Simulation summary

The (100) surface of SnIn₄Te₅ [I4/mmm] (thickness t = 6.6 Å) was studied in PBEsol, where its surface energy equals 0.4 J/m2.

Within HISS, the Cu_{Ga} defect in GaRh₂CaSi [P4/nmm] (1/6 substitution) is found to have a N(E) within ~0.4 eV of E_F of 0.239 states/eV per atom.

Within optPBE-vdW, the V_{Pd}⁰ defect in Ni₂PdGe₂Si [P4mm] (24 atoms/cell) is found to have a N(E) within ~0.4 eV of E_F of 0.475 states/eV per atom.

The (100) surface of ZnNiPt₂ [I4/mmm] (thickness t = 3.9 Å) was studied in AM05, where its N(E) within ~0.2 eV of E_F equals 1.220 states/eV per atom, its spin polarization near E_F equals -35.11 % and its max. atomic spin moment m_s equals 0.373 μB.

Within MACE-MPA-0 (machine-learned potential), the (010) surface of AlGaNSb [Cc] (thickness t = 11.2 Å) is found to have a surface energy of 0.4 J/m2.

Within LDA, the V_{W}⁰ defect (10-fold site) in W₂B₃ [Imm2] (supercell size: 25 atoms, chemical potential limit: B-rich) (remark: doubtful: it includes the strain energy of another functional's geometry) is found to have a defect formation energy of 1.8 eV.

Within vdW-DF-C09, ZnPt₃Ca₂Si₄ [C222] is found to have a N(E) within ~0.4 eV of E_F of 0.387 states/eV per atom.

Within r2SCAN, the (001) surface of Mn₃P [Cmcm] (thickness t = 8.6 Å) (remark: not the ground state) is found to have a mean nearest-neighbour (NN) spacing of 2.400 Å, a z_max − z_min of the slab's atomic positions of 7.502 Å and a minimum nearest-neighbour distance of 2.309 Å.